Simulation summary

DD-PBE0 on HSE06 geometries run on zinc-blende gallium phosphide, Hg substituting for Ga, charge 0, spin 1/2, about Cs symmetry, nucleus: Hg with 4 P at 2.47 to 2.54 Å, part of the defect, 2.54 Å from the atom with the most spin (remark: probably depends on the cell's size; sensitive to the k-mesh; the isotropic part lacks core polarization) finished: ¹⁹⁹Hg isotropic hyperfine parameter a = -259 MHz, anisotropic ¹⁹⁹Hg hyperfine constant b (A∥ = a + 2b) = 51.9 MHz